Crystal; Symmetry; Theory; Electron effective mass m* [m_e]
MgAl2HfO6; R3; r2SCAN-L; 0.87